Task: estimate the DFT-r2SCAN result for Ga2Mg [#139].
Answer: density of states within about 0.2 eV of the Fermi level 0.359 states/eV per atom and mean Fermi velocity 11.96 10⁵ m/s

Task: estimate the DFT (LDA) result for PtNiPdSi2 [#26] (remark: doubtful: it includes the strain energy of another functional's geometry).
Answer: energy of formation -0.5 eV/atom

Q: What does r2SCAN+D4 give for SrHOCl [P63mc] (remark: doubtful: it includes the strain energy of another functional's geometry)?
A: The energy of formation is -2.4 eV/atom.

Task: estimate the DFT-PBEsol result for Sc3SiC [Pm-3m].
Answer: bulk modulus 116 GPa

Task: estimate the rVV10 result for UAsS (001) [#129] (slab thickness = 7.9 Å).
Answer: density of states within about 0.2 eV of the Fermi level 1.254 states/eV per atom, spin polarisation near the Fermi level 85.66 % and largest spin moment on one atom 2.293 μB

Task: estimate the DFT-PBEsol result for SnZnY2 [#11].
Answer: density of states within about 0.2 eV of the Fermi level 1.061 states/eV per atom

Q: What does DFT-r2SCAN give for the V(Pd)^0 defect in PdCoSi [#129] (24 atoms per supercell)?
A: The mean outward shift of the defect site's first shell of neighbours is -0.019 Å and the largest shift of a host atom is 0.048 Å.

Q: What does DFT-HSE06 give for Nb2MoTa9C6 [#156] (dopants far apart)?
A: The density of states within about 0.4 eV of the Fermi level is 0.259 states/eV per atom.

Q: What does vdW-DF3-opt1 give for CuLiSrO2 [#115]?
A: The computed band gap is 1.9 eV.

Task: estimate the PET-OMat-S (machine-learned potential) result for the Ca(Rb) defect in InLiRb2F6 [#225] (on 1 of 8 sublattice sites).
Answer: substitution energy -1.3 eV

Q: What does HISS give for the Bi(Si) defect in low quartz (silica) (on 1 of 9 sublattice sites)?
A: The computed widest gap near the Fermi level is 4.424 eV, the computed gap between filled and empty levels is 2.394 eV, the net spin moment of the cell is 1 μB and the largest spin moment on one atom is 0.338 μB.
Experimentally, undoped SiO2 (hexagonal, P3121) has a band gap of 8.9 eV (direct).

Task: estimate the DFT (LDA) result for the V(N)^0 defect (site 2 of 8) in Al4GaIn3N8 [#8] (32-atom cell, μ_i = μ_i(pure element)) (remark: doubtful: it includes the strain energy of another functional's geometry).
Answer: defect formation energy 4.3 eV

Q: What does DFT-HSE06 give for TiCuTlTe3 [#2]?
A: The computed widest gap near the Fermi level is 0.547 eV and the computed gap between filled and empty levels is 0.547 eV.

Task: estimate the r2SCAN+rVV10 result for a sheet of SiSbTe3 [#148] (layer count 1).
Answer: electron affinity 3.8 eV

Task: estimate the PET-MAD-S 1.6 (machine-learned potential) result for the V(In)^0 defect (site 2 of 6) in GaIn6Sb7 [#1] (28-atom cell, μ_i = μ_i(pure element)).
Answer: defect formation energy 2.7 eV

Task: estimate the HSE06+D3(BJ) result for the In(Sn) defect (site 2 of 2) in Sn2TaZrS8 [#10] (on 1 of 4 sublattice sites) (remark: doubtful: the average over energy may be far from the value at the Fermi level itself, and can even change the other way).
Answer: density of states within about 0.4 eV of the Fermi level 0.172 states/eV per atom